Calculated properties

1. Mo$_{3}$Mn$_{8}$In (P$\bar{4}$m2, No. 115): DFT (r2SCAN) formation energy 0.14 eV per atom
2. ThWN$_{3}$ (101) (Pnma, No. 62): DFT (r2SCAN) surface energy σ 1.81 J m-2
3. vanadyl arsenate (Pnma, No. 62): DFT (r2SCAN) electronic dielectric permittivity ε$_{el}$ (r2SCAN meta-GGA) 4.14
4. Heusler Ir$_{2}$MnGa: DFT (r2SCAN) formation energy -0.50 eV per atom